{"compound": "Eu₃Rh₂Si₂", "space_group": "Pbcm, No. 57", "method": "PBE+U", "net moment [μB/atom]": 3.03}